Calculated properties

Within hybrid DFT (HSE06), substitutional barium on the strontium site (Ba_Sr) (site 1 of 2) in S5 Se1 Sr6 (C2/m) (1 out of 24) is found to have a theoretical maximum bandgap in the neighbourhood of the Fermi energy of 3.390 eV and a theoretical energy gap between occupied and unoccupied states of 3.390 eV. Ga2 In2 S3 Se3 (R3) was studied in N12, where its c11 equals 102.5 GPa, its c12 equals 72.46 GPa, its c13 equals 32.29 GPa, its c33 equals 92.28 GPa and its c44 equals 3.25 GPa. The (100) face of Cu₈Ge (copper germanide) (I4/mmm) (thickness t = 11.4 Å) was studied in DFT-PBEsol, where its workfunction equals 4.5 eV. Sr2AgSbO6 (I4/m) was studied in DFT-PBEsol, where its directionally averaged hole effective mass (harmonic mean) equals 1.490 m0, its c11 equals 203.9 GPa, its c12 equals 111.9 GPa, its c13 equals 79.21 GPa, its c33 equals 167.7 GPa and its c44 equals -4.11 GPa. The (110) face of Cu₄As (copper arsenide) (I4/m) (thickness t = 12.3 Å) was studied in PBEsol+D3(BJ), where its electronic density of states near the Fermi level (within about 0.2 eV) equals 0.250 states/eV per atom. Within BEEF-vdW, substitutional gallium on the germanium site (Ga_Ge) (6-fold site) in CuMn₂Ge₂ (copper manganese germanide) (P2/c) (1 out of 12) is found to have an electronic density of states near the Fermi level (within about 0.4 eV) of 0.556 states/eV per atom, a spin polarisation in the vicinity of the Fermi level of -6.99 %, a total spin magnetic moment of the cell of 21.01 μB and a largest local magnetic moment (spin contribution) of 2.015 μB. TaMoAs₂ (tantalum molybdenum arsenide) (P3̄m1) was studied in DFT (r2SCAN), where its electronic density of states near the Fermi level (within about 0.2 eV) equals 0.411 states/eV per atom and its mean magnitude of the group velocity on the Fermi surface equals 4.574 10⁵ m/s. Within DFT-PBEsol, the (101̄0) face of Ta-Ir-Co compound TaIrCo (P6₃/mmc) (thickness t = 7.3 Å) is found to have an electronic density of states near the Fermi level (within about 0.2 eV) of 0.699 states/eV per atom.